Calculated properties

- oxygen vacancy with incorporated sulfur near the interface between amorphous ZrO₂ and the amorphous Al₂O₃ beneath it, 0.1 Å into the amorphous Al2O3 from interface 1: HISS (remark: one site in one model; not checked against measurements) Eb(S) at constant q = +1 (vs. free S atom, Eb > 0 means bound) 3.52 eV, Eb(S) at constant q = 0 (vs. free S atom, Eb > 0 means bound) 5.29 eV, binding energy with respect to atomic S (positive = exothermic binding) at EF = EC of amorphous ZrO₂ 4.72 eV
- α-Al2O3 [R-3c], Hf on Al's site next to Zr on Al's site, charge +1, spin 1/2, about C3 symmetry, nucleus: Al with 6 O at 1.83 to 2.01 Å, 3.49 Å from the atom with the most spin, mean of 3 alike: DD-PBE0 on HSE06 geometries ²⁷Al CQ -4.06 MHz, spin density integrated over the atom's Voronoi cell 0.001 electrons
- bixbyite indium oxide [Ia3̄], Mo(In) defect, charge +1, spin 1, on the In site with 6 O at a mean 2.19 Å, about C2 symmetry, nucleus: In with 6 O at 2.12 to 2.30 Å, 3.39 Å from the atom with the most spin, mean of 2 alike: HSE06 quadrupolar coupling constant CQ of ¹¹⁵In -91.3 MHz, η_EFG 0.66, spin density integrated over the atom's Voronoi cell 0.006 electrons, site-projected net spin of s character (PAW sphere) 0.005 electrons, PAW-sphere p spin population of the atom 0.002 electrons
- ordered Hf₀.₅Zr₀.₅O₂ [Pc], Ti(Hf)–Hᵢ center, polar orthorhombic phase, Hf and Zr in alternate (001) planes, charge -3, spin 1, about C1 symmetry, nucleus: Zr with 7 O at 2.07 to 2.34 Å, 3.4 Å from the atom with the most spin: DD-PBE0 on HSE06 geometries spin density integrated over the atom's Voronoi cell 0.018 electrons
- Ge(110), with one H on each top Ge atom, after adsorbing 1.5 H per nm², reaction H(g) → H(surface), 1.36 nm² cell: RPBE//r2SCAN+rVV10 (remark: r2SCAN+rVV10 missed its lab check on metals; a rebuilt layer, which a real surface needn't reach) mean differential reaction energy over the range from zero to this coverage -1.93 eV
- cobalt deposition via CoH(PF₃)₄(g) + 1/4 HCHO(g) → Co(s) + 4 PF₃(g) + 1/4 CH₄(g) + 1/4 H₂O(g): ωB97M-V with measured sublimation enthalpies (remark: this method missed its lab check) enthalpy of reaction at 298 K 0.23 eV
- orthorhombic dinickel silicide [Pnma], vacancy-mediated migration of Re, on Ni's site, paired with a vacancy of Ni, axes b < a < c: r2SCAN (remark: not checked against measurements; activation energies built on it missed their lab check) energy barrier for migration parallel to [010] 1.81 eV, upper limit of the migration energy within the (100) plane 2.62 eV, upper bound on the barrier to 3D long-range migration, Em 2.85 eV, energy of the highest solute–vacancy exchange transition state above the lowest-energy solute–vacancy pair 1.81 eV
- nitrided SiO₂ film on the polar 4H-SiC surfaces, C atom (bonded to 4 Si at 1.88 to 1.91 Å; 2.8 Å from the defect's centre; 1.3 Å into the 4H-SiC from the interface at the Si face (0001) of 4H-SiC) at interstitial H (charge 0; spin moment 1 μB; 1.5 Å into the amorphous SiO2 from the interface at the Si face (0001) of 4H-SiC) in a stack: HSE06 ΔSCF (remark: atoms' shifts narrowly missed their lab check; one small model of the interface; the mean of any spin-split line; includes a wider rearrangement of the stack; atoms move off their sites) EB(C 1s) − ⟨EB⟩(C 1s inside defect-free 4H-SiC) 0.16 eV
- hexagonal lanthanum oxide [P3̄m1], Y(La)–Hᵢ center, in its lowest form at each charge: HSE06 (remark: not checked against measurements) relaxation volume in charge state +1 with the Fermi level at the valence band maximum -0.7 Å³, relaxation volume ΔV_rel of the +1 charge state, Fermi energy at the conduction band edge 0.1 Å³, biaxial strain coefficient of the formation energy ((001) plane, tensile strain positive) in charge state +1, Fermi energy at the valence-band maximum 2 meV/%, dE_f/dε for uniaxial stress ∥ [100] (ε > 0 in tension, q = +1, EF = E_VBM, min. over orientations) -31 meV/%, max. dE_f/dε over orientations (uniaxial stress ∥ [100], tensile ε > 0, q = +1, EF = E_VBM) 24 meV/%
- gas-phase dissociative electron attachment e⁻ + Sc(OH)(OiPr)2 → Sc(OiPr)2⁻ + OH: PBE0-D3(BJ)//ωB97X-D3(BJ) (remark: not checked against measurements) reaction threshold energy from thermochemistry at 0 K 4.64 eV
- Cu-on-In substitutional defect near the amorphous HfO₂/amorphous In₃GaZn₂O₈ heterointerface, 0.6 Å into the amorphous In3GaZn2O8 from interface 2, at a site bonded to 6 O, Fermi level at the VBM of amorphous In3GaZn2O8, against fcc Cu and tetragonal In: r2SCAN (remark: one site in one model; includes a wider rearrangement of the stack; a broken-symmetry spin state; not checked against measurements) E_form(q = +2) 3.85 eV
- trigonal Ni₂Al₃ [P3̄m1], vacancy-mediated migration of Li, on Al's site, paired with a vacancy of Al: PBEsol on r2SCAN geometries (remark: not checked against measurements; the host rearranges differently round the pair and the lone vacancy; in the lowest pair an atom of Ni has filled the Al vacancy and left its own site empty) solute–vacancy binding enthalpy at 0 K (positive when the pair is bound) 0.23 eV
- amorphous In-Ga oxide (In:Ga = 1:2), O atom (neighbours Ga at 1.84 Å (which has 4 O), Ga at 1.90 Å (4 O), Ga at 1.93 Å (4 O); 3.87 Å from the defect) at an O vacancy (charge +2; the missing O was bonded to 2 In and 1 Ga; nearest metals Ga at 2.2 Å, In at 2.5 Å, Ga at 2.5 Å, In at 2.9 Å and In at 3.5 Å), 1 eV broadening, energy scale calibrated to ZnO's measured peak: r2SCAN with a full core hole (remark: not checked against measurements; a learned potential made the glass) σ_peak (O K-edge absorption, 1st of 2 peaks) 1.46 Mb, O K-edge XAS intensity at the top of peak 2 of 2 (as a cross section) 0.90 Mb
- aqueous-phase H₂O₂/HCl oxidation of the Si–Si bond in a SiH(SiH₃)F-SiH₃ cluster representing silicon, 3 further explicit waters, etchant at 1 mol/L, its parts already together, an alternative to the lowest path found, one-step oxidation: ωB97M-V/SMD//B3LYP-D4 (remark: this method missed its lab check) ΔG‡ at 25 °C (maximum rise in G from the reactants or any prior minimum) 99.0 kJ mol⁻¹
- amorphous In-Zn oxide (In:Zn = 1:2), O atom (of a hydroxyl; neighbours Zn at 2.02 Å (which has 4 O), In at 2.16 Å (5 O), In at 2.34 Å (6 O); H at 1.010 Å; 1.01 Å from the defect) at interstitial H (charge +1; as a hydroxyl; nearest metals Zn at 2.4 Å, Zn at 2.6 Å, Zn at 2.6 Å, In at 2.7 Å and In at 2.8 Å): LAK with a full core hole on r2SCAN geometries (remark: such values missed their lab check; a learned potential made the glass) O K-edge onset energy relative to that of the same atom in the defect-free cell 1.64 eV, O K-edge XAS spectral centroid relative to that of the same atom in the absence of the defect 1.14 eV
- gaseous ZrCp(OH)3, name: (cyclopentadienyl)trihydroxozirconium: binary-encounter-Bethe (BEB) theory on G0W0 levels//ωB97X-D3(BJ) (remark: not checked against measurements) total electron-impact ionization cross section at 70 eV 22.7 Å², total electron-impact ionization cross section at 100 eV 22.4 Å², total electron-impact ionization cross section at 200 eV 18.2 Å², total electron-impact ionization cross section at 500 eV 10.9 Å², total electron-impact ionization cross section at 1000 eV 6.68 Å²
- Al(dmap)I2 adsorbed on Al/Cu-terminated θ-CuAl2(101), dmap: 1-dimethylamino-2-propoxide: rev-vdW-DF2 (remark: this method missed its lab check on binding energies; some starts fell apart, so it may be short-lived) ΔG_ads (harmonic approximation, 200 °C, 10 Pa) -0.05 eV, ΔG_ads (harmonic approximation, 300 °C, 10 Pa) 0.25 eV, ΔG_ads (harmonic approximation, 400 °C, 10 Pa) 0.54 eV
- h-boron nitride [P6₃/mmc], Be(B)–N(B) center, at the measured lattice, charge 0, spin 1/2, about Cs symmetry: HSE06 total spin population on the B atoms 0.11 electrons, total spin population on the Be atoms 0.01 electrons, total spin population on the N atoms 0.88 electrons
- V_N near the Si₃N₄/Al₀.₂₅Ga₀.₇₅N interface on the polar faces of Al₀.₂₅Ga₀.₇₅N, 1.4 Å into the amorphous Si3N4 from interface 2, the N face, (000-1), of Al0.25Ga0.75N against Si3N4, total charge +1, reaction: the N vacancy + H2 → 2 H on its cations: HSE06 + transition-state theory with a kT/h prefactor (remark: one path at one site in one model; the bonds that change differ from those named; not checked against measurements) log10 of the backward rate constant in s⁻¹, including ZPE correction, at 125 °C -0.8, log10 of the backward rate constant in s⁻¹, including ZPE correction, at 400 °C 5.1
- amorphous indium gallium tin oxide (In:Ga:Sn = 4:1:1 in atomic ratio) with interstitial hydrogen, 18 sampled sites that can trap electrons, Fermi level at the conduction band minimum: HSE06 (remark: a learned potential made the glass; not checked against measurements) site fraction with stable q = +1 100 %
- transition state for inward diffusion of N at CoSi(100) with mixed Co/Si termination, 1.3 N atoms/nm², between its most stable site up to 2.15 Å deep and that 2.15 to 4.3 Å deep: rev-vdW-DF2 Δz of N from the topmost clean-surface atoms (positive outward) -2.28 Å, nearest N–Si separation 1.72 Å, nearest N–Co separation 1.79 Å, N Bader charge -1.72 e
- B-niobium pentoxide [C2/c], Pt(Nb) defect: HSE06 (remark: spin-orbit coupling matters here, and is left out; less sure for a partly filled d or f shell; a lower state may be missing; a charge may not be stable; the host's gap is unsure) double acceptor level (−/2−) above Ev 3.51 eV, double acceptor level (−/2−) below Ec 0.57 eV, triple acceptor level (2−/3−) above Ev 3.58 eV, triple acceptor level (2−/3−) below Ec 0.50 eV
- CoCl₂ (101̄4) surface, ligand transfer Cl* + CF3COOH → CF3COO* + HCl, which hands CF3COO to a top Co atom (originally bonded to 5 Cl), 1.49 nm² cell: r2SCAN+rVV10 Bader charge on the reacting Co atom in the transition state 1.27 e, Bader charge on the reacting Cl atom in the transition state -0.43 e, Bader charge on the reacting H atom in the transition state 0.43 e
- glassy Ga₂O₃, O atom (bonded to 3 Ga; 3.56 Å from the defect) at interstitial H (charge -1; as a hydroxyl; nearest metals Ga at 2.5 Å, Ga at 2.5 Å, Ga at 2.8 Å, Ga at 2.9 Å and Ga at 3.1 Å): r2SCAN (remark: such values missed their lab check; a learned potential made the glass; metals trap two of the electrons) C_Q(¹⁷O) 6.02 MHz, quadrupolar asymmetry 0.38
- tetragonal strontium titanate, Vac(Ti) defect, net spin 0 μB at charge 0 and 1 μB at charge -1, in a metastable form at charge 0: HISS (remark: a lower electronic state was found; one charge is never the lowest (negative U); depends on the cell's size; may include a distortion of the host itself; such barriers missed their lab check, and real ones can be far lower) classical thermal barrier for electron capture from the 1D configuration-coordinate model, starting charge state 0 1.04 eV, Marcus barrier height for electron trapping at the defect with charge 0 0.96 eV, classical barrier for hole capture at charge state -1 (configuration-coordinate diagram) 0.25 eV, Marcus barrier for hole capture in charge state -1 0.24 eV
- gas-phase reaction Zr(N(CH3)2)4 + C6H5OH → Zr(OC6H5)(N(CH3)2)3 + HN(CH3)2, second reactant: a molecular model of a phenolic hydroxyl; surface modeled: an oxidised carbon mask, or a resist: ωB97X-D3(BJ) length of the newly formed Zr–O bond in the first product 2.00 Å, Mayer bond order of the first product's new zirconium–oxygen bond 0.77, q_Zr (Hirshfeld, product 1) 0.70 e, length of the new hydrogen–nitrogen bond in the second reaction product 1.01 Å, Mayer bond order of the new H-N bond in the second product 0.98
- MgAl2O4 spinel [Fd-3m], Sb on Mg's site: HSE06 maximum stable charge state, q_max 3 e, lowest stable net charge -1 e
- unpassivated GaAs(110) surface, etch step COF2(g) → COF (on 1 As) + F (on 1 Ga) (COF2 breaking its C-F bond), 1.35 nm² cell: RPBE//r2SCAN+rVV10 (remark: not checked against measurements) E_ads = E(surface + reactant) − E(surface) − E(reactant) 0.14 eV, energy of the product state with respect to the non-interacting reactants -0.33 eV
- the reaction Si3H8* → SiH3SiH2* + SiH3* on Si-terminated PtSi(011) (axes b < a < c) precovered with 5.1 F per nm², 1.58 nm² cell: harmonic transition-state theory on rev-vdW-DF2 (remark: this method missed its lab check on clean surfaces' barriers; the barrier may be too high, as the path starts above the reactants' lowest state; the surface itself rearranges; the layer rearranges into a higher form than its reference, and a lower one may exist) lg(k_rev/s⁻¹) at 300 °C, site-normalised, unit coverages -18.6, log10 γ (reaction probability per gas-phase collision with the surface, no blocking by the layer, 300 °C) -30.1
- adsorbed PCl₃ on a bare monoclinic HfO₂ (1̄11) surface, coverage 0.76 per nm², reacted: split into PCl2 (on Hf and O) and Cl (on Hf), 1 P-Cl bond opened: RPBE-D3//r2SCAN+rVV10 (remark: not checked against measurements; other products may be lower) reactive adsorption energy relative to the gas-phase molecule (negative = exothermic) -2.29 eV
- AlSb (F-43m) with 6.25% of the Al atoms replaced by C (1.1×10²¹ cm⁻³), periodic array of neutral dopants, at the undoped r2SCAN+rVV10 lattice, site symmetry -43m: r2SCAN (remark: not checked against measurements) mean NN distance dNN of C 2.354 Å, deviation of the carbon position from the ideal site 0.00 Å, magnetic moment per impurity atom 0.74 μB, mean undoped-host bond length at the substitution site 2.667 Å
- gas-phase proton-transfer reaction Sc(OH)₂Br + H₂O → Sc(OH)₃ + HBr: ωB97X-D3(BJ) (remark: a structure keeps a stray imaginary mode) entropy of reaction at 298 K and 1 bar -4.6 J/(mol K), zero-point vibrational energy contribution to the heat of reaction -10.7 kJ mol⁻¹